Simulation summary

When Cu2Cd Laves phase (P63/mmc) (r2SCAN structure) is calculated with LAK, the a-axis ρ₀λ figure of merit in the constant-mean-free-path approximation is 9.09 ×10⁻¹⁶ Ω m², the product of bulk resistivity and electron mean free path for current along c, with constant mean free path is 11.0 ×10⁻¹⁶ Ω m² and the ρλ (constant λ, from direction-averaged σ) is 9.65 ×10⁻¹⁶ Ω m².

We ran LAK on orthorhombic divanadium phosphide (V2P) (Pnma) (structure optimized with r2SCAN, axes chosen so that c > a > b) and found that its a-axis ρ₀λ figure of merit in the constant-mean-free-path approximation is 10.5 ×10⁻¹⁶ Ω m², its resistivity–mean free path product for transport along b, constant-λ approximation is 13.3 ×10⁻¹⁶ Ω m², its product of bulk resistivity and electron mean free path for current along c, with constant mean free path is 13.9 ×10⁻¹⁶ Ω m² and its ρλ (constant λ, from direction-averaged σ) is 12.4 ×10⁻¹⁶ Ω m².

We ran HSE06 hybrid DFT on orthorhombic Pt2NiGe (Fmmm) (r2SCAN-optimized geometry with lattice parameters a < b < c) and found that its a-axis ρ₀λ figure of merit in the constant-mean-free-path approximation is 58.3 ×10⁻¹⁶ Ω m², its resistivity–mean free path product for transport along b, constant-λ approximation is 44.6 ×10⁻¹⁶ Ω m², its product of bulk resistivity and electron mean free path for current along c, with constant mean free path is 47.1 ×10⁻¹⁶ Ω m² and its ρλ (constant λ, from direction-averaged σ) is 49.3 ×10⁻¹⁶ Ω m².

When ZrCuSi2 (P4/nmm) (r2SCAN structure) is calculated with DFT (PBEsol), the a-axis ρ₀λ figure of merit in the constant-mean-free-path approximation is 13.5 ×10⁻¹⁶ Ω m², the product of bulk resistivity and electron mean free path for current along c, with constant mean free path is 22.8 ×10⁻¹⁶ Ω m² and the ρλ (constant λ, from direction-averaged σ) is 15.6 ×10⁻¹⁶ Ω m².

When cubic calcium (Ca) (Im-3m) (crystal structure from r2SCAN) is calculated with HSE06 hybrid DFT (remark: the lattice has imaginary phonons at 295 K in one or more functionals), the ρ₀λ figure of merit in the constant-mean-free-path approximation is 10.4 ×10⁻¹⁶ Ω m².

We ran HSE06 hybrid DFT on tetragonal Zr2Ni2Sn (P42/mnm) (crystal structure from r2SCAN) and found that its a-axis ρ₀λ figure of merit in the constant-mean-free-path approximation is 37.5 ×10⁻¹⁶ Ω m², its product of bulk resistivity and electron mean free path for current along c, with constant mean free path is 21.0 ×10⁻¹⁶ Ω m² and its ρλ (constant λ, from direction-averaged σ) is 29.7 ×10⁻¹⁶ Ω m².

We ran HSE06 hybrid DFT on orthorhombic MgNi2P (Pnma) (DFT structure at the r2SCAN level, a axis longest and c shortest) and found that its a-axis ρ₀λ figure of merit in the constant-mean-free-path approximation is 44.3 ×10⁻¹⁶ Ω m², its resistivity–mean free path product for transport along b, constant-λ approximation is 22.0 ×10⁻¹⁶ Ω m², its product of bulk resistivity and electron mean free path for current along c, with constant mean free path is 21.2 ×10⁻¹⁶ Ω m² and its ρλ (constant λ, from direction-averaged σ) is 26.0 ×10⁻¹⁶ Ω m².

We ran r2SCAN meta-GGA on monoclinic Bi5Cu4S10 (C2/m) (structure optimized with r2SCAN, axes chosen so that a > c > b) and found that its ρλ (constant λ, from direction-averaged σ) is 64.0 ×10⁻¹⁶ Ω m².

We ran LAK on La2MgNi2 (P4/mbm) (r2SCAN structure) and found that its a-axis ρ₀λ figure of merit in the constant-mean-free-path approximation is 20.3 ×10⁻¹⁶ Ω m², its product of bulk resistivity and electron mean free path for current along c, with constant mean free path is 13.8 ×10⁻¹⁶ Ω m² and its ρλ (constant λ, from direction-averaged σ) is 17.5 ×10⁻¹⁶ Ω m².

When tetragonal YBi2Cu2O4Se2 (I4/mmm) (crystal structure from r2SCAN) is calculated with DFT (PBEsol), the a-axis ρ₀λ figure of merit in the constant-mean-free-path approximation is 31.3 ×10⁻¹⁶ Ω m², the product of bulk resistivity and electron mean free path for current along c, with constant mean free path is 617 ×10⁻¹⁶ Ω m² and the ρλ (constant λ, from direction-averaged σ) is 45.8 ×10⁻¹⁶ Ω m².

We ran r2SCAN meta-GGA on orthorhombic LiLaGe2 (Pnma) (structure optimized with r2SCAN, axes chosen so that c > a > b) and found that its a-axis ρ₀λ figure of merit in the constant-mean-free-path approximation is 58.2 ×10⁻¹⁶ Ω m², its resistivity–mean free path product for transport along b, constant-λ approximation is 29.7 ×10⁻¹⁶ Ω m², its product of bulk resistivity and electron mean free path for current along c, with constant mean free path is 70.6 ×10⁻¹⁶ Ω m² and its ρλ (constant λ, from direction-averaged σ) is 46.2 ×10⁻¹⁶ Ω m².

We ran r2SCAN+SOC on tetragonal LuCu2Si2 (I4/mmm) (crystal structure from r2SCAN) and found that its a-axis ρ₀λ figure of merit in the constant-mean-free-path approximation is 18.1 ×10⁻¹⁶ Ω m², its product of bulk resistivity and electron mean free path for current along c, with constant mean free path is 18.2 ×10⁻¹⁶ Ω m² and its ρλ (constant λ, from direction-averaged σ) is 18.1 ×10⁻¹⁶ Ω m².

When tetragonal ZrCuSiP (P4/nmm) (crystal structure from r2SCAN) is calculated with r2SCAN meta-GGA, the a-axis ρ₀λ figure of merit in the constant-mean-free-path approximation is 26.2 ×10⁻¹⁶ Ω m², the product of bulk resistivity and electron mean free path for current along c, with constant mean free path is 56.9 ×10⁻¹⁶ Ω m² and the ρλ (constant λ, from direction-averaged σ) is 31.9 ×10⁻¹⁶ Ω m².

We ran r2SCAN+SOC on Ca2MgPt2 (Immm) (r2SCAN structure, axes a < b < c) and found that its a-axis ρ₀λ figure of merit in the constant-mean-free-path approximation is 13.9 ×10⁻¹⁶ Ω m², its resistivity–mean free path product for transport along b, constant-λ approximation is 14.0 ×10⁻¹⁶ Ω m², its product of bulk resistivity and electron mean free path for current along c, with constant mean free path is 21.3 ×10⁻¹⁶ Ω m² and its ρλ (constant λ, from direction-averaged σ) is 15.8 ×10⁻¹⁶ Ω m².

When A7 phosphorus (crystal structure from r2SCAN) is calculated with HSE06 hybrid DFT (remark: without dispersion, so weakly bound layers or chains may lie too far apart), the a-axis ρ₀λ figure of merit in the constant-mean-free-path approximation is 46.2 ×10⁻¹⁶ Ω m², the product of bulk resistivity and electron mean free path for current along c, with constant mean free path is 61.8 ×10⁻¹⁶ Ω m² and the ρλ (constant λ, from direction-averaged σ) is 50.4 ×10⁻¹⁶ Ω m².

When pararammelsbergite (nickel diarsenide) (r2SCAN-optimized geometry with lattice parameters a < b < c) is calculated with DFT (PBEsol), the a-axis ρ₀λ figure of merit in the constant-mean-free-path approximation is 53.4 ×10⁻¹⁶ Ω m², the resistivity–mean free path product for transport along b, constant-λ approximation is 49.3 ×10⁻¹⁶ Ω m², the product of bulk resistivity and electron mean free path for current along c, with constant mean free path is 36.2 ×10⁻¹⁶ Ω m² and the ρλ (constant λ, from direction-averaged σ) is 45.0 ×10⁻¹⁶ Ω m².